Li₂WOF₅ [Cm] by PET-OMat-S (machine-learned potential) (remark: without LO-TO splitting) -> highest Γ-point phonon frequency 882 cm⁻¹
AuCu₂SbS₄ [I-42m], ε_[001] = +2%, uniaxial by DFT-r2SCAN -> mean lateral strain ε_lat -0.812 %
V₂Fe [P-3m1], under an applied pressure of 7.5 GPa by HISS -> average volume per atom 11.4 Å³ per atom
Sr2AuN [R-3m] by PET-MAD-S 1.6 (machine-learned potential) -> elastic stiffness constant C11 69.50 GPa, elastic stiffness constant C12 31.55 GPa, elastic stiffness constant C13 29.04 GPa, elastic stiffness constant C33 84.23 GPa, elastic stiffness constant C44 16.67 GPa
Rb₂SeI₄ [I4/mmm] by AK13 -> electron band mass 1.04 m0
Bi₃AlS₆ [R3m] by HSE06+D3(BJ) -> calculated lowest direct band-gap energy E_dir 1.577 eV
Re₂CoSn₃ [Cmmm] by DFT-PBEsol -> average volume per atom 19.0 Å³ per atom
Mo2GaC MAX phase [P63/mmc], -2% uniaxial strain along [1-100] by DFT-HSE06 (remark: without LO-TO splitting) -> highest Γ-point phonon frequency 666 cm⁻¹
CaAgSb [P6₃mc] by DFT-r2SCAN (remark: without LO-TO splitting) -> highest Γ-point phonon frequency 218 cm⁻¹
ordered AlSb₀.₆As₀.₄ [Cm], +1.5% equibiaxial strain in (001) by DFT-HSE06 -> calculated lowest direct band-gap energy E_dir 1.957 eV, strain energy per atom 4.201 meV/atom, average in-plane stress (tensile positive) 1.662 GPa
MgCdPd₃Si [R3m] by DFT-HSE06 -> average volume per atom 16.2 Å³ per atom
MgCdZnO₃ [Cm] by r²SCAN+D3(BJ) -> calculated lowest direct band-gap energy E_dir 1.338 eV
fluorite-type tin dioxide by SCAN -> formation energy per atom -1.68 eV per atom; vs measured: SnO2 (P42/mnm): formation enthalpy = -577.6 kJ/mol (298 K)
LaAgMoWO8 [I-4] by DFT-r2SCAN -> formation energy per atom -2.41 eV per atom
Au₂Ga₂Te₃Se [C2], -2.4% equibiaxial strain in (001) by DFT-r2SCAN -> calculated E_g 0.00 eV
YNi₂Si₂ [I4/mmm] by DFT-PBEsol -> electronic density of states near the Fermi level (within about 0.2 eV) 0.619 states/eV per atom
Li2CdSnTe4 [I-42m] by DFT-HSE06 -> formation energy per atom -0.68 eV per atom
Rh₅Ni [P4/mmm], ε_[001] = +1%, uniaxial by r²SCAN-L -> average volume per atom 13.6 Å³ per atom
TaNi₂P₂ [P-3m1] by WC -> formation energy per atom -0.68 eV per atom
Ir₂AgZn₃ [Cmmm] by SOGGA -> average volume per atom 13.7 Å³ per atom
SnCSi [Imm2], (001) plane strained biaxially by +2.4%, remaining dimensions unchanged by DFT-PBEsol -> lowest q = 0 optical phonon frequency ν_opt (minus sign if imaginary) 87.15 cm⁻¹
Li₂Na₂HfTe₄ [C222] by rev-vdW-DF2 -> average volume per atom 52.2 Å³ per atom
Ba₄Mn₄Sn₃Ge [I4mm] by HSEsol (remark: not the ground state) -> electronic density of states near the Fermi level (within about 0.4 eV) 0.285 states/eV per atom, electron spin polarization in an energy window around E_F -24.02 %, largest local spin magnetic moment μ_spin 4.577 μB
BaCaNi [P21/m], +2% uniaxial strain along [100] by DFT-PBEsol -> strain energy per atom 0.752 meV/atom, uniaxial stress (tension positive) 0.346 GPa
Mg2PN3 [Cmc21], -1% uniaxial strain along [001] by DFT-r2SCAN (remark: without LO-TO splitting) -> highest Γ-point phonon frequency 1003 cm⁻¹
Sr₂LaTaSe₆ [R-3] by r²SCAN+D3(BJ)-ATM -> calculated E_g 1.07 eV
MoNi₂ [Cmcm] by DFT-r2SCAN -> electron-phonon mass enhancement parameter λ 0.211, electron mean free path at room temperature 9.111 nm
Ti₂Te [I4/mmm] by DFT-PBEsol -> electronic density of states near the Fermi level (within about 0.2 eV) 0.743 states/eV per atom, mean Fermi velocity ⟨v_F⟩ 3.854 10⁵ m/s, free-carrier plasma energy averaged over all directions 4.309 eV, ab-plane unscreened plasma frequency 4.060 eV, Drude ħω_p (c-axis component) 4.769 eV, ρ_0λ averaged over transport directions 11.50 10⁻¹⁶ Ω m²
ordered Cs₀.₆Li₀.₄Br [Imm2] by DFT-PBEsol (remark: without LO-TO splitting) -> highest Γ-point phonon frequency 357 cm⁻¹
ordered Ti₀.₇₅Hf₀.₂₅ [Amm2], lattice fixed to that of Ti₃Nb by DFT-r2SCAN -> average nearest-neighbour interatomic distance 2.794 angstrom, average distance from the Hf site to its 14 nearest neighbors 3.094 angstrom
ordered In₀.₂₅Ga₀.₇₅P [Pm] by WC -> average volume per atom 21.8 Å³ per atom
Ta₄Rh₃Au [I4/mmm] by PET-OMat-S (machine-learned potential) -> formation energy per atom -0.36 eV per atom